Simulation summary

* LaOSe (space group I4/mmm): hybrid DFT (HSE06) net magnetization 0.00 Bohr magnetons per atom
* NbHgO3 (space group Pm-3m): DFT (r2SCAN) K_0 206 GPa
* La32BTe23 (0 0 1) (space group I-4): r²SCAN+rVV10 specific surface energy 0.96 J/m2
* ZnRhNbMg (1 1 0) (space group F-43m): DFT (r2SCAN) work function 3.94 eV
* Fe8TiO14 (space group R3): r²SCAN+U V/N 10.3 Å³ per atom
* CdCa2SrO4 (space group R-3m): DFT (r2SCAN) net magnetization 0.00 Bohr magnetons per atom
* Ga3Li3SiTe4Se4 (space group P2): r²SCAN+rVV10 formation energy -0.75 eV per atom
* Al4Ag8Y (1 1 1) (space group I4/mmm): DFT (r2SCAN) specific surface energy 1.16 J/m2
* VO2 (space group P21/c), (110) surface: DFT (r2SCAN) IP 5.48 eV
* perovskite LuLaO3: r²SCAN+U ΔSCF Stokes shift of Ce(III) luminescence 0.49 eV
* Hf8Sc7NdN16 (space group R-3m), compare: mixture: DFT-LDA (remark: 4f levels left out) LDA equilibrium volume 11.32 Å³ per atom, LDA-calculated formation enthalpy ΔH_f at 0 K -2.208 eV per atom
* Mg7Zn3O10 (space group Pmmn): a calculation of effective masses (r²SCAN on HSE06's structure, without spin-orbit coupling) (remark: or more) hole effective mass in the heaviest direction 50 m_e
* Ag2Ba2O5 (0 1 0) (space group Pbam): DFT (r2SCAN) work function 5.38 eV
* NiCuZnAl (space group F-43m): DFT (r2SCAN) shear modulus μ 56 GPa, Young's modulus of elasticity 150 GPa
* Re5CN2 (space group P-6m2): DFT (r2SCAN) V/N 11.1 Å³ per atom
* celestine (SrSO4) (space group Pnma): hybrid DFT (HSE06) calculated E_g 8.09 eV
* Li2ZnSe2 (space group Pmm2), (011) surface: r²SCAN+rVV10 (remark: may be polar) specific surface energy 0.54 J/m2
* B2 OsZr (2 1 0): DFT (r2SCAN) specific surface energy 2.77 J/m2
* TaCu3Te2Se2 (3 1 0) (space group F-43m): r²SCAN+rVV10 specific surface energy 0.74 J/m2
* PtZn4O6 (space group Immm): hybrid DFT (HSE06) formation energy -1.18 eV per atom
* Ti6BaO12 (1 0 0) (space group I4/m): r²SCAN+U specific surface energy 0.75 J/m2
* HgCuW4Nb4 (space group C2/m): DFT (r2SCAN) crystal density 13.48 g/cc, atomisation energy per atom 6.17 eV per atom, electronic density of states at the Fermi level N(E_F) 0.507 per eV per atom
* ReCr4B3 (space group I4/mcm): DFT (r2SCAN) crystal density 8.92 g/cc, E_hull (compound itself excluded from the hull) 108 meV atom⁻¹, atomisation energy per atom 5.22 eV per atom, electronic density of states at the Fermi level N(E_F) 0.62 per eV per atom
* MgBe4Se2S3 (space group Imm2): r²SCAN+rVV10, without spin-orbit coupling, over all directions effective mass of electrons 0.43 m_e
* GaZr4Si7 (1 0 1) (space group Imm2): the study of adsorption in HSE06 (starting from r²SCAN's structures) (remark: on one of two sides that nearly tie) adsorption energy E_ads of H at the HSE06 level -0.76 eV, E_ads(H) − E_ads(N) (HSE06) 0.42 eV
* FeCo7Cu2Te2 (space group P3m1), (0001) surface: DFT (r2SCAN) specific surface energy 0.06 J/m2
* Mo2HfMnMg2Ba6O18 (space group Immm): DFT (r2SCAN) crystal density 6.60 g/cc, E_hull (compound itself excluded from the hull) 34 meV atom⁻¹, atomisation energy per atom 5.86 eV per atom
* TaHS2 (space group P63/mmc): r²SCAN+rVV10 formation energy -1.01 eV per atom
* wolframite-type TaGaO4 (0 1 0), on: cation: DFT (r2SCAN) E_ads(H2O) on a metal or metalloid ion -0.96 eV, E_ads(NH3) on a metal or metalloid ion -1.14 eV, adsorption energy difference (H2O minus NH3) at a metal or metalloid cation site 0.18 eV
* PtKCsTe2S (space group P21/m): r²SCAN+rVV10 V/N 33.2 Å³ per atom
* calcite-type AlBO3, Ni_i center: the study of a defect (r²SCAN, against HSE06's band edges) defect formation energy at mid-gap under the most favorable growth conditions 6.59 eV, interstitial incorporation energy of nickel from its elemental phase, with the Fermi level at the centre of the band gap 6.59 eV
* Ti2NiCdO7 (space group Cmcm): DFT (r2SCAN) crystal density 5.79 g/cc, E_hull (compound itself excluded from the hull) 65 meV atom⁻¹, atomisation energy per atom 5.43 eV per atom